DFT results

We ran r2SCAN meta-GGA on FePtPd6 (Cmcm) and found that its net magnetic moment μ is 0.73 Bohr magnetons per atom.

We ran DFT (PBEsol) on Co2CuAl2 (R-3m) and found that its net magnetic moment μ is 0.42 Bohr magnetons per atom.

We ran r2SCAN meta-GGA on Sr2IrCrO6 (P4/mmm) and found that its net magnetic moment μ is 0.00 Bohr magnetons per atom.

We ran SCAN on Mn3ZnN (Pm-3m) (remark: not the ground state) and found that its net magnetic moment μ is 2.03 Bohr magnetons per atom.

When B8 FeO (P63/mmc) (+3% uniaxial strain along [11-20]) is calculated with DFT (PBE), the net magnetic moment μ is 0.00 Bohr magnetons per atom.

When MnNiAs2S6 (C2) is calculated with DFT-LDA, the net magnetic moment μ is 0.11 Bohr magnetons per atom.

When LiCaVO4 (Cmcm) is calculated with PBE+U, the net magnetic moment μ is 0.00 Bohr magnetons per atom.

When GdHfMn4 (P63/mmc) is calculated with PBE+U, the net magnetic moment μ is 0.59 Bohr magnetons per atom.

When LiYMnO4 (Pnma) is calculated with r2SCAN meta-GGA, the net magnetic moment μ is 0.43 Bohr magnetons per atom.

We ran DFT (PBE) on NbMnP (Pnma) and found that its net magnetic moment μ is 0.35 Bohr magnetons per atom.

We ran optB86b-vdW on Fe3Co2Ni (P-3m1) and found that its net magnetic moment μ is 1.99 Bohr magnetons per atom.

We ran r2SCAN meta-GGA on CrMnBi2 (Pnnm) and found that its net magnetic moment μ is 1.75 Bohr magnetons per atom.

We ran DFT (PBEsol) on a two-dimensional (2D) nanosheet of MnBi2Te4 (+3% biaxial strain in its plane) and found that its net magnetic moment μ is 0.71 Bohr magnetons per atom.

When VAl3N (Pm-3m) is calculated with revPBE, the net magnetic moment μ is 0.20 Bohr magnetons per atom.

We ran r2SCAN meta-GGA on Cr6MoO12 (R-3) and found that its net magnetic moment μ is 0.95 Bohr magnetons per atom.

When Ba3FeO4F (I4/mcm) is calculated with r2SCAN meta-GGA, the net magnetic moment μ is 0.00 Bohr magnetons per atom.